Calculated properties

Calculations on ordered ZnS$_{0.5}$Te$_{0.5}$ (P3m1) (+1.12% shear deformation between [1$\bar{1}$00] and [11$\bar{2}$0]) with HSE06 yield a calculated band-gap energy of 1.28 eV. As measured, unstrained ZnS0.5Te0.5 (alloy) has a band gap of 2.36 eV.